Computed values

We ran GFN1-xTB (tight binding) on rhombohedral ordered Ge₀.₆₂₅Si₀.₃₇₅ in No. 160 (-1.5% (0001) biaxial strain) and found that its mean atomic volume is 22.9 Å³ per atom.
When rhombohedral ordered MgGe₀.₅Si₀.₅O₃ in No. 146 is calculated with SevenNet-0+D3(BJ) (machine-learned potential), the mean atomic volume is 9.4 Å³ per atom.
When trigonal CuSbPBr in No. 156 (using the CuSbPI cell parameters) is calculated with PBE+D3(BJ), the calculated minimum direct band gap is 0.562 eV.
When hexagonal HfPt₆Si₆ in No. 191 (2.5 GPa) is calculated with GGA-PBE (remark: doubtful), the N(E) within ~0.4 eV of EF is 0.453 states/eV per atom.
We ran HSE06@PBE on monoclinic La₂LuAlO₆ in No. 12 (+1.6% [001] uniaxial strain) and found that its calculated band gap Eg is 5.83 eV.
When a sheet of ZrSeTe is calculated with rSCAN, the calculated band gap Eg is 0.00 eV.
When HfSi3O8 in P2/m is calculated with PBE0@PBE, the calculated minimum direct band gap is 4.492 eV.
We ran PBE+D3(BJ) on HfZr2S5Se in P3m1 and found that its mean atomic volume is 22.1 Å³ per atom.